Calculated properties

Q: What does SevenNet-0 (machine-learned potential) give for Li2O3U (C2/m) (remark: without LO-TO splitting)?
A: The highest-frequency Γ mode without LO–TO splitting is 534 cm^-1.

Q: What does PET-OMAD-S (machine-learned potential) give for ordered Hf0.75Zr0.25O2 (I-42m) (+1% isotropic strain within the (001) plane)?
A: The strain energy per atom is 3.749 meV per atom and the mean biaxial stress (tension positive) is 5.441 GPa.

Q: What does HSE06 give for Ga2MnO8Sb (Cmmm) (under an applied pressure of 15 GPa)?
A: The net magnetization is 0.17 Bohr magnetons per atom.

Q: What does LDA give for Ba3Fe2Se9Sr (P3m1) (under an applied pressure of 3 GPa) (remark: not the ground state)?
A: The net magnetization is 0.01 Bohr magnetons per atom.

Task: estimate the r2SCAN result for Hf7Mo (I4/mmm).
Answer: density 13.28 g/cc, ⟨dNN⟩ 2.956 Å, lattice constant a 4.856 Å, unit-cell parameter c 14.27 Å and average first-shell bond length around the Hf site 3.165 Å

Q: What does MS-B86bl give for Cu3Pb (I4/mmm) (remark: doubtful: it includes the strain energy of another functional's geometry)?
A: The ΔHf is 0.24 eV/atom.

Q: What does MN12-L give for Al3Pd2Y (P6/mmm)?
A: The electronic DOS in a window of about ±0.2 eV centered on the Fermi energy is 0.416 states/eV per atom.

Task: estimate the r2SCAN result for Al3Hf2Ti2 (P6/mmm) (+1.5% strain applied along the [1-100] axis).
Answer: V/N 17.7 A^3/atom

Task: estimate the PBEsol result for CaCuAs (I41md).
Answer: ΔHf -0.77 eV/atom

Task: estimate the MACE-MPA-0 (machine-learned potential) result for MnFeRhGe (F-43m).
Answer: compression modulus 186 GPa

Q: What does HSE06 give for Ga2Te3 (Imm2)?
A: The calculated VBM–CBM gap is 0.99 eV.
Experiment gives Ga2Te3 (defect zincblende, F-43m) a band gap of 1.35 eV.

Task: estimate the r²SCAN+rVV10 result for Cl6GeMn2 (C2/m) (cell parameters taken from Mn2GeBr6) (remark: doubtful).
Answer: hole conductivity effective mass (directional harmonic mean) 2.136 m₀

Q: What does HSE06 give for Cd3Pb2S6Sn (P3m1) (cell parameters taken from Pb2Cd3SnSe6) (remark: doubtful: a control may not isolate what it is meant to, or may not be quite as described)?
A: The calculated minimum vertical band gap is 1.364 eV and the median optical transition energy E_med is 4.064 eV.

Q: What does PBEsol give for Mn6O (P-31m) (-0.75% strain applied along the [11-20] axis)?
A: The V/N is 9.8 A^3/atom.

Task: estimate the DD-RSH-CAM result for zircon GdO4V (+1.5% isotropic strain within the (100) plane).
Answer: maximum local spin moment 6.921 μB

Q: What does EAM (force field) give for Mo2Ag3Co3 (Amm2) (-1.5% uniaxial strain along [010])?
A: The V/N is 14.9 A^3/atom.